ordered Mg0.5Cd0.5S0.5Se0.5 (R3m) by DFT (r2SCAN) -> formation enthalpy -1.17 eV per atom
AgAuSn (I4mm) by AM05 -> formation enthalpy -0.06 eV per atom
IrRh3 (I4/mmm) by DFT-PBEsol -> formation enthalpy -0.02 eV per atom
ScPd2InGa2 (P-3m1) by hybrid DFT (HSE06) (remark: doubtful: it includes the strain energy of another functional's geometry) -> formation enthalpy -0.74 eV per atom
Ca2Cu4SeO3 (Cm) by hybrid DFT (HSE06) -> formation enthalpy -1.15 eV per atom
Au2BrI (P42cm) by MS-B86bl (remark: doubtful: it includes the strain energy of another functional's geometry) -> formation enthalpy -0.01 eV per atom
PdAuIn2 (P-3m1) by rSCAN -> formation enthalpy -0.39 eV per atom
ZrZn2Si (P4/mmm) by DFT (r2SCAN) -> formation enthalpy -0.41 eV per atom
TaW2S4 (C2/m) by r²SCAN+D3(BJ) -> formation enthalpy -0.76 eV per atom
Sn2GeSi5 (Cmm2) by DFT (r2SCAN) -> formation enthalpy 0.11 eV per atom
VRu3B (Pm-3m) by r²SCAN+rVV10 -> formation enthalpy -0.03 eV per atom
VPt3Zn2 (P4/mmm) by rev-vdW-DF2 -> formation enthalpy -0.56 eV per atom
TaNiCu4 (F-43m) by DFT (r2SCAN) -> formation enthalpy 0.04 eV per atom
Mg2PdH4 (I4/mmm) by DFT (LDA) (remark: doubtful: it includes the strain energy of another functional's geometry) -> formation enthalpy -0.34 eV per atom
BeZn4S4Se (R3m) by BLYP (remark: doubtful: it includes the strain energy of another functional's geometry) -> formation enthalpy -0.83 eV per atom
ScZrRhCu (F-43m) by DFT-PBEsol -> formation enthalpy -0.53 eV per atom